{"formula": "zinc- and silicon-codoped wurtzite Al0.67Sc0.33N, with 8.33% and 8.33% of cation sites occupied, respectively", "case": "no applied stress, one SQS realization with cell contents Al24Sc16Si4Zn4N48", "xc": "r²SCAN+rVV10", "remark": "this method missed its lab check", "high-frequency relative permittivity ε_∞ perpendicular to c": 5.14, "out-of-plane optical dielectric constant (parallel to c)": 5.40}